DFT results

| crystal | symmetry | system | method | result | experiment |
|---|---|---|---|---|---|
| Sn₆GeSi₅ | Pm | substitutional Al on the Sn site (site 3 of 6), 1 in 12 | r2SCAN meta-GGA | a 7.355 Å; b lattice parameter 4.196 Å; c 10.47 Å; average of the 4 shortest interatomic distances from the doping site 2.631 Å; ΔV_atom/V_atom -1.633 % | - |
| Rb₃KZn₂Sn₂ | Pm | substitutional Sr on the Rb site (site 3 of 3), 1 in 12 | r2SCAN meta-GGA | a 6.956 Å; b lattice parameter 6.332 Å; c 7.056 Å; average of the 15 shortest interatomic distances from the doping site 4.048 Å; ΔV_atom/V_atom -2.915 % | - |
| Mn₃Ge | P6₃/mmc | - | GGA-PBEsol | a 5.085 Å; c 4.104 Å | a = 5.36, c = 4.32 Å (hexagonal DO19) |
| InGa₃PSb₃ | Amm2 | substitutional S on the Sb site (next to 3 Ga and 1 In), 1 in 12 | r2SCAN meta-GGA | a 4.305 Å; b lattice parameter 8.507 Å; c 12.12 Å; average of the 4 shortest interatomic distances from the doping site 2.554 Å; ΔV_atom/V_atom -0.915 % | - |
| FeCoPtNi₅ | P4/mmm | substitutional Zn on the Pt site, 1 in 4 | GGA-PBEsol | a 3.538 Å; c 7.068 Å; average of the 12 shortest interatomic distances from the doping site 2.512 Å; ΔV_atom/V_atom -0.936 % | - |
| ScNiSn | F-43m | Pt substituting for Ni, 1 in 8 | r2SCAN meta-GGA | a 6.171 Å; average of the 8 shortest interatomic distances from the doping site 2.763 Å; ΔV_atom/V_atom 1.611 % | - |
| WMo₃ | Fm3̄m | substitutional Re on the Mo site (next to 8 Mo), 1 in 24 | r2SCAN meta-GGA | a 6.309 Å; average of the 8 shortest interatomic distances from the doping site 2.726 Å | - |
| Mn2CoB2 | Cmmm | Ni substituting for Mn, 12.5% Ni | GGA-PBEsol | a 2.912 Å; b lattice parameter 10.35 Å; c 2.851 Å; average of the 6 shortest interatomic distances from the doping site 2.120 Å; ΔV_atom/V_atom -0.209 % | - |
| 4Hb-TaS₂ | - | substitutional Te on the S site (site 1 of 2), 1 in 24 | r2SCAN+D3(BJ) | a 3.350 Å; c 24.02 Å; average of the 3 shortest interatomic distances from the doping site 2.773 Å; ΔV_atom/V_atom 1.682 % | - |
| CdHg2ZnTe4 | P-42m | In substituting for Zn, 1 in 4 | r2SCAN meta-GGA | a 6.498 Å; c 6.503 Å; average of the 4 shortest interatomic distances from the doping site 2.856 Å; ΔV_atom/V_atom 2.329 % | - |
| B₆C | R3̄m | substitutional As on the C site, 1 in 8 | r2SCAN meta-GGA | a 5.592 Å; c 12.15 Å; average of the 3 shortest interatomic distances from the doping site 1.935 Å; ΔV_atom/V_atom 1.355 % | - |
| CdAs₂ | I4₁22 | substitutional In on the As site, 1 in 16 | r2SCAN meta-GGA | a 8.112 Å; c 4.714 Å; average of the 4 shortest interatomic distances from the doping site 2.825 Å; ΔV_atom/V_atom 1.639 % | - |